α-silver gallate(11-20) surface (R-3m), 7.5 Å slab | PET-MAD-S 1.6 (machine-learned potential) | surface energy γ: 1.11 J m-2